Compound	Case	Method	Remark	Result
OCH3-functionalized α-cristobalite SiO2(101) (4.9 groups/nm²)	surface O atom (bonded to 2 Si; 2.3 Å below the surface's top heavy atom; one of 4 alike)	HSE06 ΔSCF on r²SCAN+rVV10 geometries	its lab check passed, but had no case like this	O 1s core ionization energy (vacuum-level reference, calibrated using one measured peak) 536.98 eV; O 1s binding energy shift relative to the substrate peak 0.18 eV
surface-hydroxylated m-HfO2(-111) (2.3 OH_t and 2.3 OH_br per nm²)	O atom (in CH3O3S; bonded to S, and to Hf of the surface; one of 2 alike) of reacted MeSO3H (split into CH3O3S (on Hf) and H (on O)), coverage 0.76 × 10¹⁴ cm⁻²	r²SCAN ΔSCF on r²SCAN+rVV10 geometries	its lab check passed, but had no case like this; other products may be lower	oxygen 1s ionisation energy referred to the adsorbate-free surface's vacuum level after calibration against a single measured line 537.02 eV; O 1s binding energy shift relative to the substrate peak 1.81 eV; O 1s BE shift from the substrate line (initial-state part only) 0.71 eV; final-state relaxation term in BE(O 1s) − BE(substrate O 1s) 1.10 eV